First-principles data

formula & space group & system & functional & remark & result \\
\hline
amorphous In-Ga-Zn oxide (In:Ga:Zn = 3:1:2) & - & In atom (bonded to 5 O; 3.57 Å from the defect) at an O vacancy holding one H (charge +1; as H on metal; the missing O was bonded to 2 In, 1 Ga and 1 Zn; nearest metals Zn at 2.0 Å, In at 2.1 Å, Ga at 2.3 Å, In at 2.5 Å and Zn at 3.2 Å) & HSE06 on r2SCAN geometries & such values missed their lab check, which had only other elements; a learned potential made the glass & ¹¹⁵In quadrupolar coupling constant C_Q -248 MHz \\
Li/h-BN free-standing monolayer with a pentagon-heptagon grain boundary, tilt angle 21.8°, homoelemental N-N bonds (one Li atom) & - & adatom site after deposition from below & r2SCAN+rVV10 & - & Bader charge of Li 0.22 e; Hirshfeld moment on Li 0.71 Bohr magnetons; M$_{tot}$ 1 Bohr magnetons; minimum Li–N separation 2.20 Å \\
bare m-HfO$_{2}$(001) surface & - & ordered monolayer of the thiol C11H24S (R-SH → RS* + H*, R = undecyl, H* on a surface anion), packing density 3.79 molecules/nm², 1 per supercell & rev-vdW-DF2 & this kind of calculation missed its lab check & monolayer thickness (top atom of the uncoated surface to top atom of the molecules, excluding H) 10.2 Å \\
hydrogenated amorphous silicon carbonitride (SiCN:H) with 21% H (modelled as Si46N32C26H28) & - & reaction Si-C + HF → Si-F + H-C of one molecule with one Si-C bond, at one 1.88 Å bond picked as typical, with the attacked Si bonded to 4 C, and the leaving C to 1 H and 3 Si at angles of 92°, 113° and 137° to the bond & transition-state theory on r2SCAN+rVV10 & not checked against measurements; the glass is a bond-switching model; the highest of 2 saddles; no tunnelling or back reaction & decadic logarithm of the kinetic prefactor in s⁻¹ with the zero-point vibrational term at 25 °C 13.3; decadic logarithm of the kinetic prefactor in s⁻¹ with the zero-point vibrational term at 400 °C 12.8; decadic logarithm of the kinetic prefactor in s⁻¹ with the zero-point vibrational term at 900 °C 12.6 \\
ordered Ga$_{0.125}$Al$_{0.875}$N & Cm, #8 & Ni$_{Al}$, atomically ordered alloy, substitution at the 2a Wyckoff site, 4 neighbouring N atoms, average site–N distance 1.90 Å, atoms exchanged with the pure elements & HSE06 & a hybrid suits this metal reservoir poorly; not checked against measurements & formation energy (E$_{F}$ = E$_{g}$/2) 4.05 eV; most stable charge state with the Fermi level at midgap -1 e; E$_{f}$(q = +1, E$_{F}$ = E$_{VBM}$) 4.45 eV; E$_{f}$(q = 0, E$_{F}$ = E$_{VBM}$) 4.57 eV; E$_{f}$(q = -1, E$_{F}$ = E$_{VBM}$) 6.67 eV; E$_{f}$(q = -2, E$_{F}$ = E$_{VBM}$) 11.36 eV \\
Y-doped wurtzite AlN with Y on 8.33% of cation sites & - & (0001) thin film under -2% biaxial strain, one quasirandom Al$_{44}$Y$_{4}$N$_{48}$ supercell, monodomain state & LDA & not checked against measurements & piezoelectric modulus e$_{33}$ 1.45 C m⁻²; piezoelectric modulus e$_{31}$ -0.81 C m⁻²; piezoelectric modulus e$_{15}$ -0.55 C m⁻²; effective thin-film piezoelectric coefficient e$_{31}$,f -1.32 C m⁻² \\
hydroxylated α-cristobalite SiO$_{2}$(101) with 4.9 single silanols per nm² & - & etch step (*NH)3SiF + HF(g) → (*NH)2SiF2 + *NH2 (HF breaking the Si-N back bond; NH in place of three of the site's O neighbours), lateral cell area of 1.63 nm² & transition-state theory on HSE06-D3(BJ)//r2SCAN+rVV10 & r2SCAN+rVV10 missed its lab check on barriers & log10 of the rate per vacant site in s⁻¹ for barrier crossing from the gas phase, 1 Torr and 25 °C -6.7; log10 of the rate per vacant site in s⁻¹ for barrier crossing from the gas phase, 1 Torr and 250 °C -2.9; log10 of the rate per vacant site in s⁻¹ for barrier crossing from the gas phase, 1 Torr and 600 °C -0.9; log10 of the rate constant (s⁻¹) from the adsorbed state at 25 °C -6.7; log10 of the rate constant (s⁻¹) from the adsorbed state at 250 °C 1.3; log10 of the rate constant (s⁻¹) from the adsorbed state at 600 °C 5.5 \\
reaction iPr-amd* → CH3CH(CH2)NC(CH3)NCH(CH3)CH3* + H* on Al/Ni-terminated NiAl(110) & - & iPr-amd: N,N'-diisopropylacetamidinate & harmonic transition-state theory on optB88-vdW//rev-vdW-DF2 & the same calculation in rev-vdW-DF2 missed its lab check on barriers & 200 °C forward rate constant, log10(k/s⁻¹) -0.2; 300 °C forward rate constant, log10(k/s⁻¹) 2.0; 400 °C forward rate constant, log10(k/s⁻¹) 3.6; log10(k$_{rev}$/s⁻¹) at 300 °C, per site at unit coverages 5.8 \\
aqueous reaction Si(OH)3(C≡CH) + H2O → C2H2 + Si(OH)4 & - & undissociated solutes at 1 mol L⁻¹ in pure water, no explicit solvent molecules & r2SCAN-D4/SMD//B3LYP-D4 & checked against only a few measurements & Gibbs free energy change for the reaction at 25 °C -66.5 kJ/mol \\
an O vacancy with added S near the interface of amorphous SiO2 on amorphous InGaZnO4 (model 2) & - & 1.7 Å into the amorphous SiO2 from interface 1 & HISS & one site in one model; a nearby site is lower; a lower state of another sort isn't counted; includes a wider rearrangement of the stack; not checked against measurements & S binding energy at fixed charge state q = +1 (free-atom reference, positive = bound) 4.06 eV \\
amorphous InGaZnO$_{4}$ quenched at 270 K/ps & - & Ga atom (neighbours O at 1.84, 1.90 and 1.92 Å; H at 1.61 Å; nearest metal Zn at 3.08 Å; 1.62 Å from the defect) at an O vacancy holding two H (charge 0; as two H on metals; the missing O was bonded to 2 Ga and 1 Zn; nearest metals Zn at 1.8 Å, Ga at 2.0 Å, Ga at 2.2 Å, In at 3.6 Å and Zn at 3.7 Å) & r2SCAN & such values missed their lab check; a learned potential made the glass; includes a lasting rearrangement of the glass & ⁷¹Ga quadrupole coupling C_Q (eQV_zz/h) 34.2 MHz; EFG tensor asymmetry 0.11 \\
unimolecular decomposition AlI⁻ → Al⁻ + I in vacuum & - & - & ωB97M-V//ωB97X-D3(BJ) & not checked against measurements & E$_{diss}$ at 0 K 3.72 eV \\
carbon interstitial embedded in the layer of an unsupported 1T-PtSe$_{2}$ monolayer & - & - & dielectric-dependent range-separated hybrid r2SCAN & - & stable charge state at midgap Fermi level 0.00 e; highest accessible stable charge state q 1 e; lower limit of the stable charge-state range -1 e \\
diamond cubic Si & Fd-3m & N on Si's site next to a vacancy of Si, net spin 0 μB at charge +1 and 1 μB at charge 0 & r2SCAN & such energies were too low in their lab check & vertical emission energy for radiative electron capture at charge state +1 0.55 eV; vertical valence-band-to-defect transition energy, initial charge +1 0.23 eV \\
nitrogen-doped Si$_{3}$Ge (P-4m2) containing 7.5×10²⁰ cm⁻³ of substitutional N_Ge (6.25% of that sublattice) & - & ordered alloy, periodic array of neutral dopants, at the undoped r2SCAN lattice, site symmetry m, no spin-orbit coupling & r2SCAN & not checked against measurements; another form is close in energy, and other methods may prefer it; one dopant per cell can't show mixed charge states & no. of free carriers per dopant (host conduction or valence band) 0.00 \\
reaction cyclo[C(CHC)CHCHCHCH]* → CHCHCHC(CH)CHC* on Rh(111) precovered with 4.0 CO per nm² & - & simulation cell of 1.01 nm² in the surface plane & r2SCAN+rVV10//rev-vdW-DF2 & not checked against measurements; the slab's lower magnetic state isn't used & ΔE$_{rxn}$ (species adsorbed separately) 0.62 eV \\